Sc2SiGeO7 [Cm], -2.25% biaxial strain in the (001) plane, other dimensions held | HSE | computed VBM–CBM gap: 6.75 eV
PtGeS2Se [C2/m] | DD-RSH-CAM | computed VBM–CBM gap: 1.87 eV
ordered In0.5Al0.5P0.75As0.25 [P-4m2] | GGA-PBEsol | computed VBM–CBM gap: 1.08 eV
lithium hydroxide [Ama2] | PBE0 | computed VBM–CBM gap: 7.30 eV
ScHfRh2 [Fm-3m] | GGA-PBEsol | computed VBM–CBM gap: 0.00 eV
Zr4Al7B [P-6m2] | HSE | computed VBM–CBM gap: 0.00 eV
CsRb2InBrCl3 [Pm] | GGA-PBEsol | computed VBM–CBM gap: 3.27 eV
TaSbV2O10 [Amm2] | evGW0@r2SCAN | computed VBM–CBM gap: 3.78 eV